Computed values

We ran r2SCAN on the (001) surface of Mn6Ga2C (P4/mmm) (ending in MnGa over 2 Mn) and found that its work function is 4.08 eV.